Simulation summary

[HSE] Ti3GeO (Pm-3m, cubic): density of states within about 0.2 eV of the Fermi level = 0.456 states/eV per atom, spin polarisation near the Fermi level = -4.68 %, largest spin moment on one atom = 0.816 μB
[r2SCAN+D3(BJ)] Sb8S9 (R-3m, rhombohedral), -2.4% uniaxial strain parallel to [1-100]: calculated band gap = 0.0 eV
[r²SCAN] HfIr5Cd4 (P4/mmm, tetragonal): density of states within about 0.2 eV of the Fermi level = 0.490 states/eV per atom
[HSE] ReGe (P213, cubic), with the lattice vectors of MnGe: density of states within about 0.2 eV of the Fermi level = 0.395 states/eV per atom
[DFT-LDA] Zn2SSe (Cm, monoclinic): hole mass (harmonic mean over directions) = 0.382 m_e
[r2SCAN+D3(BJ)] C12H8N2O4 (P-1, triclinic), P = 2 GPa (remark: doubtful): mean electron mass = 0.92 electron masses
[r²SCAN] SrCaPd2Al4Si2 (C2, monoclinic), biaxial ε∥ = +2.4%, (100) plane (remark: doubtful): energy relative to the unstrained cell = 9.888 meV/atom
[r²SCAN] Ti3InO (Cmcm, orthorhombic): lattice constant a = 3.060 Å, lattice constant b = 11.09 Å, lattice constant c = 8.801 Å, density = 6.101 g/cm³, mean distance to the nearest neighbour = 2.231 Å, shortest distance from O to its first shell of neighbours = 2.052 Å
[GGA-PBEsol] Pt4Co4Al (I4/mmm, tetragonal): bulk modulus = 223 GPa
[r²SCAN] Co5NiAl6 (Cmmm, orthorhombic), with the lattice vectors of Ru5NiAl6: density of states within about 0.4 eV of the Fermi level = 0.512 states/eV per atom, spin polarisation near the Fermi level = 1.98 %, largest spin moment on one atom = 0.913 μB
[GGA-PBEsol] Co3Al2 (P4/mmm), +1.5% biaxial strain in the (001) plane, other dimensions held: energy relative to the unstrained cell = 6.425 meV/atom, mean in-plane stress, positive in tension = 5.865 GPa
[r²SCAN] La2Ag3Sn6 (I4mm, tetragonal): volume = 26 Å³ per atom
[optB88-vdW] TiW2Mo4Al (R3m, rhombohedral), R3m chemical order, 75% hetero-pairs (remark: doubtful: it includes the strain energy of another functional's geometry): energy relative to the R-3m order with 100% unlike pairs = 5.625 meV/atom
[r²SCAN] CaMgC2N4 (R-3m, rhombohedral): bulk modulus = 89 GPa
[r²SCAN] LiCoC2O6 (R-3): bulk modulus = 95 GPa
[HSE06+D3(BJ)] CaSn2Zn3O6 (P4mm) (remark: doubtful): calculated smallest direct gap = 1.864 eV
[SevenNet-0 (machine-learned potential)] Ag2GaBSe4 (I-42m, tetragonal): volume = 23 Å³ per atom
[GGA-PBEsol] MgHgZnS3 (P3m1, trigonal): lattice constant a = 3.971 Å, lattice constant c = 19.62 Å, density = 4.791 g/cm³, mean distance to the nearest neighbour = 2.406 Å
[r2SCAN-L] L12 VPt3, biaxial ε∥ = +2%, (001) plane (remark: doubtful): mean Fermi velocity = 2.477 10⁵ m/s
[rev-vdW-DF2] Hf3Zr3S2Se10 (Cm, monoclinic): volume = 25 Å³ per atom
[HSE] CuAg3Si2Se6 (P1, triclinic), P = 2 GPa: calculated smallest direct gap = 1.043 eV
[HSE] Ag2CdSiSTe3 (P1, triclinic), P1 chemical order, 50% hetero-pairs: calculated band gap = 1.0 eV
[PET-OMAD-S (machine-learned potential)] Pb7Bi2 (P-31m): volume = 30 Å³ per atom
[rVV10] C6H6BIO2 (P-1) (remark: doubtful): hole mass (harmonic mean over directions) = 3.533 m_e
[GGA-PBEsol] La2PtO4 (I4/mmm, tetragonal): density of states within about 0.2 eV of the Fermi level = 0.202 states/eV per atom
[r²SCAN] rhombohedral chromium(III) selenide, biaxial ε∥ = -1%, (0001) plane: net moment = 1.2 μB per atom
[PET-OMat-S (machine-learned potential)] Rb2TeSeS4 (P1, triclinic), +1.2% uniaxial strain parallel to [001]: volume = 33 Å³ per atom
[MS1] CsGaCdCl6 (P312, trigonal): calculated band gap = 4.2 eV
[r²SCAN] Ir4Co5Ni (P-6m2): net moment = 1.1 μB per atom
[r²SCAN] PtCo5Al6 (Cmmm): density of states within about 0.4 eV of the Fermi level = 0.378 states/eV per atom, spin polarisation near the Fermi level = 39.03 %, largest spin moment on one atom = 0.735 μB
[MACE-MPA-0 (machine-learned potential)] CdHg4SeTe4 (Imm2), -1% biaxial strain in the (001) plane: volume = 35 Å³ per atom
[BEEF-vdW] Fe2Rh5Ni (I4/mmm, tetragonal): net moment = 0.0 μB per atom